First-principles data

At the DFT-r2SCAN level, Cr3MnFe4Al8Si8 in Cmm2 shows an enthalpy of formation of -0.24 eV per atom.
According to DFT-r2SCAN, VCoP in P-62m has an enthalpy of formation of -0.80 eV per atom.
According to DFT-r2SCAN, ScZrC2 in R-3m has a calculated density of 5.13 g/cm3, a ΔE vs. competing phases of 139 meV atom⁻¹, an E_coh of 6.89 eV per atom and a density of states at the Fermi energy of 0.48 per eV per atom.
According to DFT-r2SCAN, Hf2O3S in P21/c has a calculated density of 9.64 g/cm3, a ΔE vs. competing phases of 71 meV atom⁻¹ and an E_coh of 7.27 eV per atom.
According to DFT-r2SCAN, La5Ni2Si3 in P63/m has an enthalpy of formation of -0.65 eV per atom.
At the DFT-HSE06 level, Ni8PtGa18S36 in C2/m shows a calculated bandgap energy of 0.84 eV.
According to DD-r2SCANH with spin-orbit coupling, LiBaScS3 in Cmcm has a calculated bandgap energy of 2.86 eV.
According to DFT-r2SCAN, Ti6GeSi in P-4 has a mean formation energy of a set of vacancies of 2.48 eV.